DFT results

## SiSn (P63mc)
r2SCAN results
density: 4.479 g/cm³
mean distance to the nearest neighbour: 2.601 Å
lattice constant a: 4.240 Å
lattice constant c: 6.991 Å
shortest distance from Sn to another atom: 2.601 Å

## Ca2TaSnO6 (P4/mmm)
PBE results
energy of formation: -2.41 eV per atom